Calculated properties

clean W(110) dosed with 14.2 O atoms per nm², one impact of a neutral 15 eV Ar atom, normal incidence (polar angle 0°), impact parameter 0.1 Å to the highest atom (O), 0.11 Å to O 1.2 Å above the top and 1.60 Å to W at the top, slab temperature 0 K / r2SCAN molecular dynamics (remark: not checked against measurements; one trajectory, not a mean) / number of substrate bonds left broken: 0.00
Si(111):H (one H per top Si atom) after exchange of 5.2 H per nm² for Cl, one impact of a neutral 25 eV Ar atom, along the normal, straight-in line passing 1.16 Å from Cl (z = +2.0 Å) and 1.16 Å from Si (z = −0.1 Å), z from the top, slab at 0 K / r2SCAN molecular dynamics (remark: not checked against measurements; one trajectory, not a mean) / number of lost slab bonds between the atoms that remain, after relaxing: 0.00